Crystal, Theory, Shortest bond from adsorbate C to surface Rh [Å], Shortest bond from adsorbate N to surface Rh [Å], Longest C-N bond length within the adsorbate [Å], C-C bond length within the adsorbate [Å]
adsorbed CH3NC(CH3)NC on Rh(111), rev-vdW-DF2, 2.01, 2.06, 1.46, 1.51